First-principles data

Pb3B2O6 [C2/m, no. 12] was studied in r2SCAN+rVV10, where its effective electron mass at 13° to the a direction equals 0.46 m_0, its electron effective mass along b equals 0.55 m_0 and its me* at 13° from the ab-plane normal equals 0.94 m_0.
Within r2SCAN+rVV10, CdYFrS3 [Cmcm, no. 63] is found to have an effective electron mass in the a direction of 0.32 m_0, an electron effective mass along [001] of 0.48 m_0 and an electron effective mass along b of 0.55 m_0.
PuAuO5 [P-1, no. 2] was studied in DFT (r2SCAN), where its electron effective mass along a direction 14° from [001] equals 0.67 m_0, its effective electron mass along a direction 18° from [010] equals 1.2 m_0 and its effective electron mass at 22° to the a* axis equals 2.1 m_0.
CdSiN2 [Pna21, no. 33] was studied in DFT (r2SCAN), where its electron effective mass along b equals 0.30 m_0, its electron effective mass along [001] equals 0.33 m_0 and its effective electron mass in the a direction equals 0.39 m_0.
Within DFT (r2SCAN), ZnLu2O4 [C2/m, no. 12] is found to have an electron effective mass along a direction 19° from [001] of 0.50 m_0, an electron effective mass along b of 0.52 m_0 and an effective electron mass at 19° to the a* axis of 0.55 m_0.
Within r2SCAN+rVV10, BaSrSeF2 [P4mm] is found to have an electron mass m* in the basal (ab) plane of 0.51 m_0 and an electron effective mass along [001] of 0.49 m_0.
In2Rb4S5 [P-1, no. 2] was studied in r2SCAN+rVV10, where its me* at 14° from the ab-plane normal equals 0.32 m_0, its effective electron mass at 9° to the [1−10] direction equals 0.36 m_0 and its effective electron mass at 22° to the [110] direction equals 0.40 m_0.
ScBi3Se6 [P21/m, no. 11] was studied in r2SCAN+rVV10, where its effective electron mass at 3° to the a direction equals 0.23 m_0, its electron effective mass along b equals 0.97 m_0 and its me* at 3° from the ab-plane normal equals 1.7 m_0.
In2SiF6 [P-3m1, no. 164] was studied in DFT (r2SCAN), where its electron mass m* in the basal (ab) plane equals 0.71 m_0 and its electron effective mass along [001] equals 0.91 m_0.
CaEu2I6 [P-31m] was studied in r2SCAN+rVV10, where its electron mass m* in the basal (ab) plane equals 0.55 m_0 and its electron effective mass along [001] equals 1.2 m_0.
Within r2SCAN+U, V3Fe3NaO12 [P1, no. 1] is found to have an effective electron mass in the a direction of 5.8 m_0.
Within r2SCAN+U, MoPO4 [Cmcm] is found to have an electron effective mass along [001] of 1.1 m_0, an electron effective mass along b of 1.2 m_0 and an effective electron mass in the a direction of 1.3 m_0.